Computed values

N2H4(ads) on Cu(111) by detailed balance with unit sticking on optB88-vdW//rev-vdW-DF2 (remark: the same calculation in rev-vdW-DF2 missed its lab check on binding energies) → log10 of the desorption rate constant in s⁻¹ (200 °C) 7.7, log10 of the desorption rate constant in s⁻¹ (300 °C) 9.0, log10 of the desorption rate constant in s⁻¹ (400 °C) 9.9